According to r2SCAN+rVV10+SOC, a neutral Tl-on-Te antisite defect (TlTe) in tetragonal Tl5Te2Br (space group I4/mcm) (32-atom cell, from the pure elements) (remark: doubtful: it includes the strain energy of another functional's geometry) has a ΔEf of 2.27 eV.